Ni + Tc system (two neutral atoms in free space), lowest electronic state found, spin-unrestricted; scalar-relativistic r2SCAN; number of excess majority-spin electrons at a distance of 1.3 Å: 3; number of excess majority-spin electrons at a distance of 1.4 Å: 3; number of excess majority-spin electrons at a distance of 1.5 Å: 3; number of excess majority-spin electrons at a distance of 1.6 Å: 5; number of excess majority-spin electrons at a distance of 1.8 Å: 5; number of excess majority-spin electrons at a distance of 2 Å: 5
zinc-blende ZnTe, point defect Mg_i; DD-RSH-CAM (remark: a lower state may be missing; the guest may have taken a host atom's site; a further charge may be stable; this method missed its lab check); lower end of the stable charge-state range: 0.00 e
CO overlayer on NiAl(110) with both Al and Ni exposed, 0.94 nm² cell; rev-vdW-DF2; work function at an adsorbate density of 1.1 nm⁻²: 4.99 eV; Bader net charge per adsorbed species (mean) at 1.1/nm²: -0.26 e; work function at an adsorbate density of 4.3 nm⁻²: 5.25 eV; Bader net charge per adsorbed species (mean) at 4.3/nm²: -0.25 e; work function at an adsorbate density of 6.4 nm⁻²: 5.42 eV; Bader net charge per adsorbed species (mean) at 6.4/nm²: -0.25 e
reaction CHC* → CH* + C* on the Si-terminated tetragonal MoSi2(112) surface; harmonic transition-state theory on RPBE//rev-vdW-DF2 (remark: a much lower path may exist); base-10 logarithm of the forward reaction rate constant in s⁻¹ at 200 °C: -9.1; base-10 logarithm of the forward reaction rate constant in s⁻¹ at 300 °C: -5.2; base-10 logarithm of the forward reaction rate constant in s⁻¹ at 400 °C: -2.4